DFT results

copper (Cu) [Fm-3m, cubic], ordered alloy formed by replacing 1 out of every 16 Cu atoms with Y, Cu15Y, no net charge, symmetry Im-3m, stretched along [110], other stresses zero
functional: RPBE
remark: not checked against measurements; earlier instabilities weren't tested
theoretical tensile strength, taken at the first true-stress peak: 2.45 GPa
nominal tensile strain at the stress maximum: 6.1 %
solute-induced relative change in the host's ideal strength in tension: -44.8 %

ruthenium (Ru) [P63/mmc, hexagonal], ordered alloy formed by replacing 1 out of every 16 Ru atoms with Ca, electrically neutral P-6m2 cell of Ru15Ca, tensile test along [0001], fully relaxed apart from the imposed strain
functional: r2SCAN meta-GGA
remark: not checked against measurements; run without spin, though a magnetic state lies lower at the highest stress; earlier instabilities weren't tested; the pure host has one before its peak
theoretical tensile strength, taken at the first true-stress peak: 28.1 GPa
nominal tensile strain at the stress maximum: 17.5 %
solute-induced relative change in the host's ideal strength in tension: -38.2 %